Calculated properties

| Compound | Symmetry | Method | net spin moment [μB per atom] |
|---|---|---|---|
| orthorhombic ordered Ba₀.₇₅Sr₀.₂₅O | Pmmm, No. 47 | r2SCAN meta-GGA | 0.00 |
| hexagonal Li₂BeSi | P6₃/mmc, No. 194 | DFT (PBE) | 0.00 |
| monoclinic LiBi(CO₃)₂ | P2₁/m, No. 11 | r2SCAN meta-GGA | 0.00 |
| orthorhombic LiSrSn₂ | Cmcm, No. 63 | r2SCAN meta-GGA | 0.00 |
| tetragonal KOs₂Si₂ | I4/mmm, No. 139 | r2SCAN meta-GGA | 0.00 |
| monoclinic GeRuTe | P2₁/c, No. 14 | r2SCAN meta-GGA | 0.00 |
| ScSI | Pmmn | r2SCAN+rVV10 | 0.00 |
| K2Cd3BH4 | P3 | r2SCAN+rVV10 | 0.00 |
| tetragonal LiBeP | P4/nmm, No. 129 | r2SCAN+rVV10 | 0.00 |
| Pt2CuZn | P4/mmm | DFT (PBEsol) | 0.00 |
| orthorhombic La₃B₂N₄ | Immm, No. 71 | r2SCAN+rVV10 | 0.00 |
| HgTiO2 | Pmmn | r2SCAN+rVV10 | 0.00 |